{"compound": "TiTaSiGe", "space_group": "Pmmm", "system": "-1% biaxial strain in the (001) plane", "method": "MACE-MPA-0 (machine-learned potential)", "strain-induced change in total energy [meV/atom]": 1.638, "average in-plane stress (tensile positive) [GPa]": -1.685}
{"compound": "K₂ClBr", "space_group": "R3̄m", "system": "+2.25% equibiaxial strain in (0001)", "method": "GGA-PBE", "strain-induced change in total energy [meV/atom]": 2.495, "average in-plane stress (tensile positive) [GPa]": 0.495}
{"compound": "SnSi4C5", "space_group": "I-4m2", "system": "+0.75% biaxial strain in the (001) plane", "method": "MACE-MPA-0 (machine-learned potential)", "strain-induced change in total energy [meV/atom]": 1.203, "average in-plane stress (tensile positive) [GPa]": 2.201}
{"compound": "Zr₃Ga₂", "space_group": "P4/mbm", "system": "-0.75% equibiaxial strain in (001)", "method": "PET-OMAD-S (machine-learned potential)", "strain-induced change in total energy [meV/atom]": 1.093, "average in-plane stress (tensile positive) [GPa]": -1.155}
{"compound": "Li₂TaNbO₆", "space_group": "R3", "system": "+2.4% equibiaxial strain in (0001)", "method": "PET-OMAD-S (machine-learned potential)", "strain-induced change in total energy [meV/atom]": 7.668, "average in-plane stress (tensile positive) [GPa]": 4.625}
{"compound": "NbCoAl", "space_group": "Amm2", "system": "[010] axis strained uniaxially by +1%", "method": "PET-OMat-S (machine-learned potential)", "strain-induced change in total energy [meV/atom]": 1.077, "uniaxial stress σ (positive in tension) [GPa]": 2.481}
{"compound": "In₄PAs₃", "space_group": "R3m", "system": "+2.4% axial strain along [112̄0] at fixed cross-section", "method": "GFN1-xTB (tight binding)", "strain-induced change in total energy [meV/atom]": 3.965, "uniaxial stress σ (positive in tension) [GPa]": 1.889}
{"compound": "LaH₂F", "space_group": "P6/mmm", "system": "+2% axial strain along [112̄0] at fixed cross-section", "method": "GGA-PBE", "strain-induced change in total energy [meV/atom]": 2.155, "uniaxial stress σ (positive in tension) [GPa]": 1.943}
{"compound": "SiGe", "space_group": "Ama2", "system": "-0.8% uniaxial strain along [100]", "method": "Tersoff (force field)", "strain-induced change in total energy [meV/atom]": 0.616, "uniaxial stress σ (positive in tension) [GPa]": -1.151}
{"compound": "cubic perovskite RbMnF₃", "system": "biaxially strained by -4.5% in the (001) plane, cell otherwise fixed", "method": "PET-OMat-S+D3(BJ) (machine-learned potential)", "strain-induced change in total energy [meV/atom]": 34.99, "average in-plane stress (tensile positive) [GPa]": -9.060}
{"compound": "CdZnTe₂", "space_group": "P4̄m2", "system": "[100] axis strained uniaxially by -0.5%", "method": "bond-order (force field)", "strain-induced change in total energy [meV/atom]": 0.129, "uniaxial stress σ (positive in tension) [GPa]": -0.293}
{"compound": "PtNiTe₂", "space_group": "P3̄m1", "system": "[11̄00] axis strained uniaxially by +1.5%", "method": "PET-OMat-S (machine-learned potential)", "strain-induced change in total energy [meV/atom]": 1.062, "uniaxial stress σ (positive in tension) [GPa]": 1.064}
{"compound": "Pt₃SeS₅", "space_group": "P3m1", "system": "biaxially strained by +3% in the (0001) plane, cell otherwise fixed", "method": "rev-vdW-DF2", "strain-induced change in total energy [meV/atom]": 25.22, "average in-plane stress (tensile positive) [GPa]": 6.940}
{"compound": "Ba2Si", "space_group": "Fm-3m", "system": "+1.5% biaxial strain in the (001) plane, other dimensions held", "method": "GGA-PBE", "strain-induced change in total energy [meV/atom]": 3.271, "average in-plane stress (tensile positive) [GPa]": 0.803}
{"compound": "SrPbTi₂O₆", "space_group": "P4/mmm", "system": "biaxially strained by +2% in the (001) plane, cell otherwise fixed", "method": "DFT-LDA", "strain-induced change in total energy [meV/atom]": 12.72, "average in-plane stress (tensile positive) [GPa]": 8.724}
{"compound": "anti-CdCl2-type Cs₂O", "system": "+1% equibiaxial strain in (0001)", "method": "PET-OMat-S (machine-learned potential)", "strain-induced change in total energy [meV/atom]": 0.510, "average in-plane stress (tensile positive) [GPa]": 0.222}
{"compound": "CoNi3GeSi3", "space_group": "Pm", "system": "+2% biaxial strain in the (001) plane, other dimensions held", "method": "GFN1-xTB (tight binding)", "remark": "doubtful: it relaxed to a cell whose proportions differ from the given one's by over 8%", "strain-induced change in total energy [meV/atom]": 8.115, "average in-plane stress (tensile positive) [GPa]": 4.630}
{"compound": "Pb₃STe₂", "space_group": "I4/mmm", "system": "[001] axis strained uniaxially by -1.2%", "method": "PET-MAD-S 1.6 (machine-learned potential)", "strain-induced change in total energy [meV/atom]": 1.676, "uniaxial stress σ (positive in tension) [GPa]": -1.391}
{"compound": "TaNbO₅", "space_group": "P2₁/m", "system": "[010] axis strained uniaxially by -3.6%", "method": "PET-OMat-S (machine-learned potential)", "strain-induced change in total energy [meV/atom]": 13.20, "uniaxial stress σ (positive in tension) [GPa]": -8.115}
{"compound": "BaPb2C2O6F2", "space_group": "R-3m", "system": "-2.25% biaxial strain in the (10-10) plane", "method": "rev-vdW-DF2", "strain-induced change in total energy [meV/atom]": 4.640, "average in-plane stress (tensile positive) [GPa]": -2.166}
{"compound": "HfTi₂N₃", "space_group": "P3̄m1", "system": "+1.6% equibiaxial strain in (112̄0)", "method": "MACE-MPA-0 (machine-learned potential)", "strain-induced change in total energy [meV/atom]": 7.787, "average in-plane stress (tensile positive) [GPa]": 7.390}
{"compound": "wurtzite HgTe", "space_group": "P63mc", "system": "+2.4% biaxial strain in the (11-20) plane", "method": "Stillinger-Weber (force field)", "strain-induced change in total energy [meV/atom]": 7.395, "average in-plane stress (tensile positive) [GPa]": 1.451}
{"compound": "AlGa₃O₆", "space_group": "R3", "system": "biaxially strained by +1.6% in the (101̄0) plane, cell otherwise fixed", "method": "GFN1-xTB (tight binding)", "strain-induced change in total energy [meV/atom]": 4.631, "average in-plane stress (tensile positive) [GPa]": 4.266}
{"compound": "hexagonal Na3Sb", "space_group": "P63/mmc", "system": "+3% uniaxial strain along [1-100]", "method": "PET-OMat-S (machine-learned potential)", "strain-induced change in total energy [meV/atom]": 2.398, "uniaxial stress σ (positive in tension) [GPa]": 0.797}